magnesium titanium nitride (MgTi3N4) (Pm-3m, #221), (100) facet by the study of adsorption in HSE06 (starting from r2SCAN's structures) (remark: on one of two sides that nearly tie) → energy of oxygen adsorption with the Heyd–Scuseria–Ernzerhof (HSE06) functional -0.02 eV
In-Al compound InAl4 (R-3m, #166), (001) facet by the study of adsorption in HSE06 (starting from r2SCAN's structures) → energy of oxygen adsorption with the Heyd–Scuseria–Ernzerhof (HSE06) functional 0.82 eV
Sc2GaAs (Cmcm), (010) surface by the study of adsorption in HSE06 (starting from r2SCAN's structures) → energy of oxygen adsorption with the Heyd–Scuseria–Ernzerhof (HSE06) functional 0.15 eV
Y2Hf2N3 (C2/m), (31-1) surface by the study of adsorption in HSE06 (starting from r2SCAN's structures) → energy of oxygen adsorption with the Heyd–Scuseria–Ernzerhof (HSE06) functional -2.69 eV
TlAuSe (Cmcm), (110) surface by the study of adsorption in HSE06 (starting from r2SCAN's structures) → energy of oxygen adsorption with the Heyd–Scuseria–Ernzerhof (HSE06) functional 2.20 eV, energy of sulfur adsorption with the Heyd–Scuseria–Ernzerhof (HSE06) functional 0.87 eV, difference in adsorption energies (O minus S) at the HSE06 level 1.33 eV
Cu-Ag-Au compound Cu4AgAu3 (I4/mmm, #139), (101) facet by the study of adsorption in HSE06 (starting from r2SCAN's structures) → energy of oxygen adsorption with the Heyd–Scuseria–Ernzerhof (HSE06) functional 1.77 eV
magnesium indium tin nitride (MgIn2SnN4) (Pmn21, #31), (010) facet by the study of adsorption in HSE06 (starting from r2SCAN+rVV10's structures) → energy of oxygen adsorption with the Heyd–Scuseria–Ernzerhof (HSE06) functional 2.10 eV, energy of sulfur adsorption with the Heyd–Scuseria–Ernzerhof (HSE06) functional -0.45 eV, difference in adsorption energies (O minus S) at the HSE06 level 2.55 eV
Ta16CuGe4C8Se8 (0001) (R3m, #160) by the study of adsorption in HSE06 (starting from r2SCAN's structures) → energy of oxygen adsorption with the Heyd–Scuseria–Ernzerhof (HSE06) functional 2.88 eV